Computed values

When the gas-phase oxidative addition Ru(Me-amd)2(CO) + H2O → RuH(Me-amd)2(OH)(CO) (Me-amd: N,N'-dimethylacetamidinate) is calculated with PBE0-D3(BJ)//ωB97X-D3(BJ) (remark: the same calculation in ωB97M-V missed its lab check on activation energies; part of the path wasn't followed, so the barrier may be higher), the 298 K activation enthalpy for the singlet channel measured from the separated-reactant asymptote is 81.8 kJ mol⁻¹.
When the gas-phase reaction TiCl3(NHEt) → TiHCl3 + HN=CHMe is calculated with ωB97M-V//PBE0-D3(BJ) (remark: not checked against measurements; the saddle lies below the separated products), the enthalpy of activation, ΔH‡, at T = 298 K for one step is 180.0 kJ mol⁻¹, the Gibbs free energy of activation at 298 K and 1 bar (one step) is 184 kJ mol⁻¹, the Gibbs free energy of activation at 500 K and 1 bar (one step) is 186 kJ mol⁻¹ and the Gibbs free energy of activation at 700 K and 1 bar (one step) is 188 kJ mol⁻¹.
When the gas-phase reaction SnH3(iBu) → SnH4 + Me2C=CH2 is calculated with CCSD(T)//PBE0-D3(BJ) (remark: not checked against measurements), the enthalpy of activation, ΔH‡, at T = 298 K for one step is 316.7 kJ mol⁻¹.
We ran r2SCAN-D4//ωB97X-D3(BJ) on the formation of RhH(Me-amd)(NH2)(CO) from Rh(Me-amd)(CO) and NH3 by gas-phase oxidative addition (Me-amd: N,N'-dimethylacetamidinate) (remark: the same calculation in ωB97M-V missed its lab check on activation energies) and found that its 298 K activation enthalpy for the singlet channel measured from the separated-reactant asymptote is -25.9 kJ mol⁻¹.
When the gas-phase reaction Ru(dmpd)2 + Si(OH)4 → Ru(OSi(OH)3)(dmpd) + Hdmpd (second reactant: a molecular model of a silanol, in a model with no Si-H; surface modeled: silica; Hdmpd: 2,4-dimethyl-1,3-pentadiene, dmpd: 2,4-dimethylpentadienyl) is calculated with r2SCAN-D4//ωB97X-D3(BJ) (remark: not checked against measurements; the saddle lies below the separated products; part of the path wasn't followed, so the barrier may be higher), the 298 K activation enthalpy for the singlet channel measured from the separated-reactant asymptote is 28.9 kJ mol⁻¹.
When the gas-phase ligand exchange Rh(acac)(cod) + Si2H6 → RhH(cod) + CH3C(O)CHC(CH3)OSiH2SiH3 (acac: acetylacetonate, cod: 1,5-cyclooctadiene) is calculated with PW6B95-D3(BJ)//ωB97X-D3(BJ) (remark: not checked against measurements; the saddle lies below the separated products), the 298 K activation enthalpy for the singlet channel measured from the separated-reactant asymptote is 71.6 kJ mol⁻¹.
We ran PBE0-D3(BJ)//ωB97X-D3(BJ) on the gas-phase oxidative addition RhCl(CO) + CH4 → RhH(CH3)Cl(CO) (remark: the same calculation in ωB97M-V missed its lab check on activation energies) and found that its activation enthalpy at 298 K relative to the separated reactants on the triplet surface is 112.7 kJ mol⁻¹.
We ran ωB97M(2)//PBE0-D3(BJ) on the gas-phase reaction Ru(Me-amd)2(CO)2 + H2 → RuH(Me-amd)(CO)2 + HMe-amd (Me-amd: N,N'-dimethylacetamidinato) (remark: not checked against measurements; oxidative addition wasn't searched) and found that its enthalpy of activation at 298 K (one step, relative to separated reactants) is 102.2 kJ mol⁻¹.
We ran ωB97M-V//ωB97X-D3(BJ) on the gas-phase protolysis SiF4 + CH3OH → SiF3OCH3 + HF (remark: this method missed its lab check on activation energies) and found that its 298 K activation enthalpy for the singlet channel measured from the separated-reactant asymptote is 73.2 kJ mol⁻¹.
When the gas-phase reaction SiF2I2 → SiF2 + I2 is calculated with optB88-vdW//PBE0-D3(BJ) (remark: the same calculation in ωB97M-V missed its lab check on main-group barriers), the ΔH‡ at 298 K for one step is 271.1 kJ mol⁻¹.
We ran ωB97M-V//ωB97X-D3(BJ) on the gas-phase protolysis Zn(C2H5)2 + N2H4 → Zn(NH2NH)(C2H5) + C2H6 (remark: this method missed its lab check on activation energies) and found that its 298 K activation enthalpy for the singlet channel measured from the separated-reactant asymptote is 96.0 kJ mol⁻¹.
We ran PBE0-D3(BJ)//ωB97X-D3(BJ) on the gas-phase reaction CoCp(CO)2 + C6H5OH → Co(OC6H5)(CO)2 + CpH (second reactant: a molecular model of a phenolic hydroxyl; surface modeled: an oxidised carbon mask, or a resist) (remark: not checked against measurements; the saddle lies below the separated products) and found that its activation enthalpy at 298 K relative to the separated reactants on the triplet surface is 84.6 kJ mol⁻¹.
When the gas-phase reaction LaH3 + NH3 → LaH2(NH2) + H2 is calculated with CCSD(T)//PBE0-D3(BJ) (remark: not checked against measurements; the reactants first form a complex; the barrier from the reactants' complex may be much higher), the enthalpy of activation at 298 K (one step, relative to separated reactants) is -59.7 kJ mol⁻¹.
When the gas-phase reaction SiCl3(CH2CH2CH3) + Si(OH)3(Si(OH)3) → Si(OH)3(SiCl2(CH2CH2CH3)) + SiCl(OH)3 (second reactant: a molecular model of an oxygen vacancy, which is an Si-Si bond; surface modeled: silica) is calculated with PBE0-D3(BJ)//ωB97X-D3(BJ) (remark: not checked against measurements; another of the model's groups binds in the highest saddle, which may lie too low), the 298 K activation enthalpy for the singlet channel measured from the separated-reactant asymptote is 192.2 kJ mol⁻¹.
When the gas-phase reaction Rh(Me-amd)(C2H4)2 + H2 → RhH(C2H4)2 + HMe-amd (Me-amd: N,N'-dimethylacetamidinato) is calculated with ωB97M(2)//PBE0-D3(BJ) (remark: not checked against measurements; the saddle lies below the separated products; oxidative addition wasn't searched), the enthalpy of activation at 298 K (one step, relative to separated reactants) is 73.3 kJ mol⁻¹.
We ran r2SCAN-D4//PBE0-D3(BJ) on the gas-phase reaction PH2Ph → PH + C6H6 (remark: not checked against measurements; a structure keeps a stray imaginary mode; the products need a change of spin) and found that its enthalpy of activation, ΔH‡, at T = 298 K for one step is 220.5 kJ mol⁻¹.
When the gas-phase reaction TiCp2Me2 + HF → TiCpMe2F + CpH is calculated with ωB97M(2)//PBE0-D3(BJ) (remark: not checked against measurements; the barrier from the reactants' complex may be much higher), the enthalpy of activation at 298 K (one step, relative to separated reactants) is 87.8 kJ mol⁻¹.
When the gas-phase reaction W(O)HCl3 → WOCl2 + HCl is calculated with ωB97M(2)//PBE0-D3(BJ) (remark: not checked against measurements; the products need a change of spin), the enthalpy of activation, ΔH‡, at T = 298 K for one step is 174.4 kJ mol⁻¹.
When the gas-phase reaction (CH3)2NNH2 → CH3NCH2 + NH3 is calculated with r2SCAN-D4//PBE0-D3(BJ) (remark: the same calculation in ωB97M-V missed its lab check on main-group barriers), the ΔH‡ at 298 K for one step is 284.2 kJ mol⁻¹.
We ran PBE0-D3(BJ) on the gas-phase reaction AsH2(OiPr) → AsH2(OH) + propene (remark: not checked against measurements) and found that its enthalpy of activation, ΔH‡, at T = 298 K for one step is 240.0 kJ mol⁻¹ and its entropy of activation at 298 K and 1 bar (one step) is 10 J/(mol K).
We ran CCSD(T)//ωB97X-D3(BJ) on the vapor-phase conversion of Zn(C2H5)2 and OH into Zn(C2H4)(C2H5) and H2O by an abstraction mechanism (remark: the same calculation in ωB97M-V missed its lab check on activation energies; its basis overbinds saddles with such heavy atoms, so the barrier is probably too low) and found that its ΔH‡ (298 K, doublet path, vs. separated reactants) is -88.8 kJ mol⁻¹.
We ran PW6B95-D3(BJ)//ωB97X-D3(BJ) on the gas-phase reaction CoCp(CO)2 + SiCl(OSiH3)3 → CoCl(CO)2 + Si(OSiH3)3(cyclo[CHCHCHCHCH]) (second reactant: a molecular model of a chloride; surface modeled: silica) (remark: not checked against measurements) and found that its 298 K activation enthalpy for the singlet channel measured from the separated-reactant asymptote is 161.7 kJ mol⁻¹.
We ran ωB97M(2)//PBE0-D3(BJ) on the gas-phase reaction GaMe3 + H2S → GaMe2(SH) + CH4 (remark: not checked against measurements; the barrier from the reactants' complex may be much higher) and found that its enthalpy of activation at 298 K (one step, relative to separated reactants) is 52.6 kJ mol⁻¹.
We ran rev-vdW-DF2//PBE0-D3(BJ) on the gas-phase reaction HCHO → CO + H2 (remark: the same calculation in ωB97M-V missed its lab check on main-group barriers) and found that its ΔH‡ at 298 K for one step is 307.4 kJ mol⁻¹.